First-principles data

We ran DFT (r2SCAN) on the F_Ir–O_Ir defect pair, with both F and O off-center, in Ir (iridium) (Fm3̄m) (108 sites, F–O distance 2.69 Å, site-to-site distance 3.85 Å, 2 host atoms adjacent to both, F 3-fold and O 3-fold coordinated by Ir) and found that its shortest O-Ir interatomic distance is 1.99 Å and its displacement of O from the ideal lattice site is 1.19 Å.